DFT results

Calculations on LiAl2AsS2 (I-4) (temperature: 300) with Boltzmann equation in PET-MAD, on a structure that the potential relaxed and DFT didn't yield a mean lattice thermal conductivity at 300 K by the Boltzmann equation in a learned potential of 17.22 W/(m K), a lattice thermal conductivity in its best direction at 300 K by the Boltzmann equation in a learned potential of 17.40 W/(m K), a lattice thermal conductivity in its worst direction at 300 K by the Boltzmann equation in a learned potential of 17.13 W/(m K), a ratio of the best direction's lattice thermal conductivity to the worst's at 300 K by the Boltzmann equation in a learned potential of 1.02, a mean lattice thermal conductivity with one isotope of each element at 300 K by the Boltzmann equation in a learned potential of 17.31 W/(m K) and a mean width of the phonons, as a share of their frequency, at 300 K by the Boltzmann equation in a learned potential of 0.64 %.

Calculations on BeFeSiO4 (R-3) with r2SCAN+U yield a density of 3.52 g/cm³ and an energy above competing phases of 33 meV/atom.

Calculations on ScZr2B4N (R3m) (spin-orbit: if heavy) with phonons alone in r2SCAN, at 300 K yield a phonon-limited resistivity at 300 K in r2SCAN, with any correction for spin-orbit coupling of 11.57 μΩ cm and a mean free path of electrons at 300 K in r2SCAN, with any correction for spin-orbit coupling of 26.1 nm.

With PBE0, we obtain for Cd3Zn13O16 (Pmm2) a calculated least direct gap of 2.53 eV, a density of 5.93 g/cm³ and an energy above competing phases of 30 meV/atom.